Computed values

At the r2SCAN level, Li2La2Ti3O10 in I4/mmm shows an average atomic basin volume of lithium from Bader analysis of 3.2 Å³, an average atomic basin volume of lanthanum from Bader analysis of 17.3 Å³, an average atomic basin volume of titanium from Bader analysis of 6.8 Å³ and an average atomic basin volume of oxygen from Bader analysis of 13.4 Å³.
According to r2SCAN, BaPt<sub>3</sub>Al<sub>2</sub> in No. 191 has an average atomic basin volume of barium from Bader analysis of 23.2 Å³, an average atomic basin volume of platinum from Bader analysis of 25.9 Å³ and an average atomic basin volume of aluminum from Bader analysis of 6.5 Å³.
According to r2SCAN+rVV10, C16H14BrNO4 in P21 has an average atomic basin volume of carbon from Bader analysis of 9.0 Å³, an average atomic basin volume of hydrogen from Bader analysis of 6.2 Å³, an average atomic basin volume of oxygen from Bader analysis of 15.1 Å³, an average atomic basin volume of nitrogen from Bader analysis of 10.3 Å³ and an average atomic basin volume of bromine from Bader analysis of 36.1 Å³.
According to r2SCAN, CaMg<sub>14</sub>ZnO<sub>16</sub> in No. 47 has an average atomic basin volume of calcium from Bader analysis of 9.6 Å³, an average atomic basin volume of magnesium from Bader analysis of 4.6 Å³, an average atomic basin volume of zinc from Bader analysis of 8.4 Å³ and an average atomic basin volume of oxygen from Bader analysis of 14.2 Å³.
According to r2SCAN, chalcopyrite ZnGeAs<sub>2</sub> has an average atomic basin volume of zinc from Bader analysis of 15.9 Å³, an average atomic basin volume of germanium from Bader analysis of 19.3 Å³ and an average atomic basin volume of arsenic from Bader analysis of 27.4 Å³.
According to r2SCAN, Zr<sub>4</sub>FeAu in No. 124 has an average atomic basin volume of zirconium from Bader analysis of 18.7 Å³, an average atomic basin volume of iron from Bader analysis of 20.8 Å³ and an average atomic basin volume of gold from Bader analysis of 25.7 Å³.
At the r2SCAN level, Y<sub>3</sub>Ni<sub>3</sub>Zn in No. 63 shows an average atomic basin volume of yttrium from Bader analysis of 16.6 Å³, an average atomic basin volume of nickel from Bader analysis of 20.9 Å³ and an average atomic basin volume of zinc from Bader analysis of 18.9 Å³.
According to r2SCAN, Zr<sub>5</sub>Mn<sub>4</sub>Al in No. 47 has an average atomic basin volume of zirconium from Bader analysis of 18.0 Å³, an average atomic basin volume of manganese from Bader analysis of 19.5 Å³ and an average atomic basin volume of aluminum from Bader analysis of 21.3 Å³.